{"formula": "Rb (elemental rubidium)", "sg": "Im-3m, No. 229", "case": "substitutional potassium, site fraction 1/32", "xc": "MACE-MPA-0 (machine-learned potential)", "substitution energy [eV]": 0.01}
{"formula": "rock-salt LuSe", "sg": "Fm-3m", "case": "(110) surface, 7.8 Å film", "xc": "PBE", "work function [eV]": 3.08}
{"formula": "alpha-aluminum(III) oxide", "sg": "R-3c, No. 167", "case": "neutral oxygen vacancy, 40-site supercell, μ_O at the O-rich limit", "xc": "r2SCAN", "remark": "doubtful: it includes the strain energy of another functional's geometry", "formation energy [eV]": 7.62}
{"formula": "1T-LiTiS2", "sg": "P-3m1", "case": "neutral Li-on-Ti antisite, 36-atom cell", "xc": "PBEsol", "mean outward shift of the defect site's first shell of neighbours [Å]": 0.031, "largest shift of a host atom [Å]": 0.077}
{"formula": "Al8As7Bi", "sg": "Pmm2, No. 25", "case": "gallium-on-aluminum substitution (site 4 of 6), site fraction 1/16", "xc": "PBE+D3(BJ)", "remark": "doubtful: it includes the strain energy of another functional's geometry", "substitution energy [eV]": 0.25}
{"formula": "Zn2SSe", "sg": "P-4m2", "case": "neutral Zn vacancy, under +3% of biaxial strain in the (001) plane, 32-atom cell", "xc": "SCAN", "remark": "doubtful: the moment doesn't fit the electron count, so bands are partly filled on this k-mesh", "net spin moment of the cell [μB]": 1.186, "largest spin moment on one atom [μB]": 0.194}
{"formula": "SrTe (strontium monotelluride)", "case": "thin (001)-oriented layer, roughly 13 Å in thickness, outermost Sr sites occupied by Ba", "xc": "LAK", "theoretical smallest direct gap [eV]": 2.059}
{"formula": "NbSe2 (niobium(IV) selenide)", "sg": "P6_3/mmc, No. 194", "case": "nanosheet, 1L nanosheet", "xc": "LDA", "density of states within about 0.2 eV of the Fermi level [states/eV per atom]": 0.888}
{"formula": "Sn3SiGe2", "sg": "Imm2", "xc": "optB86b-vdW", "remark": "doubtful: it includes the strain energy of another functional's geometry", "energy of mixing from SnGe and SnSi in the I-4m2 structure [meV/atom]": 8.216}
{"formula": "ordered W0.5Mo0.5Si2", "sg": "C2/m, No. 12", "case": "(1 0 0) facet, film thickness 15.6 Å", "xc": "PBEsol", "mean distance to the nearest neighbour [Å]": 2.562, "distance between the film's outermost nuclei [Å]": 14.17, "shortest distance between two atoms [Å]": 2.515}
{"formula": "ScNaNCl", "sg": "R3m, No. 160", "case": "neutral nitrogen vacancy, 52 atoms per supercell", "xc": "r2SCAN", "net spin moment of the cell [μB]": 1, "largest spin moment on one atom [μB]": 0.096}
{"formula": "NiPtTi2Si2", "sg": "Pmn2_1, No. 31", "case": "neutral silicon vacancy (next to 3 Ni, 1 Pt and 5 Ti), 24 atoms per supercell", "xc": "PBEsol", "density of states within about 0.4 eV of the Fermi level [states/eV per atom]": 0.665}
{"formula": "PtSTe", "sg": "P6_3mc, No. 186", "case": "nanosheet, 5-layer", "xc": "PBE+D3(BJ)", "remark": "doubtful", "work function [eV]": 4.22}
{"formula": "In2GaAlP4", "sg": "Cm", "case": "neutral P vacancy (site 5 of 8), 32-atom cell", "xc": "r²SCAN+rVV10", "theoretical widest gap near the Fermi level [eV]": 0.250, "theoretical gap between filled and empty levels [eV]": 0.000, "experiment": "undoped Al0.25Ga0.25In0.5P (alloy, F-43m): band gap = 2.25 eV (disordered alloy, at direct-indirect crossover composition)"}
{"formula": "MoSeTe", "sg": "P-6m2, No. 187", "case": "neutral molybdenum vacancy (next to 6 Te), supercell size: 24 atoms, reference: pure elements", "xc": "rev-vdW-DF2", "formation energy [eV]": 2.79}
{"formula": "GaAlS3", "sg": "C2/m", "xc": "AM05", "remark": "doubtful", "hole mass (harmonic mean over directions) [m_e]": 0.467}